Calculated properties

| crystal | system | method | remark | result |
|---|---|---|---|---|
| pristine Mo(110) | N atom (bonded to 3 C, and to Mo of the surface; one of 2 alike) of intact adsorbed 1,3-dimethylimidazol-2-ylidene, coverage = 0.89/nm2 | r2SCAN ΔSCF on r2SCAN+rVV10 geometries | its lab check passed, but had no case like this | core-level N 1s binding energy (from the Fermi level, calibrated to one measured line) 400.10 eV |
| dissociative electron attachment to gas-phase IrOI yielding I⁻ and IrO | - | ωB97M-V//ωB97X-D3(BJ) | not checked against measurements; a ground state's spin is unsure; spin-contaminated | thermochemical threshold energy at 0 K -0.30 eV |